Computed values

ZnTiF₆ (space group #148), antisite zinc on the titanium sublattice (Zn_{Ti}), in the growth that favours it most | r²SCAN with HSE06 band edges (remark: further charges may be stable) | formation energy (EF = Eg/2) 1.38 eV